Computed values

DFT-PBEsol predicts that SrCu2 in P6/mmm (fixed SrZn2 cell) has a resistivity ρ at 300 K of 9 uOhm cm. DFT-r2SCAN predicts that La2CuO2 in I4/mmm (on the lattice of La2ZnO2) (remark: doubtful) has a resistivity ρ at 300 K of 70 uOhm cm. DFT-PBEsol predicts that RhAl3 in Pmmn has a resistivity ρ at 300 K of 17 uOhm cm. DFT-r2SCAN predicts that Ti2VSn in P4/mmm has a resistivity ρ at 300 K of 49 uOhm cm.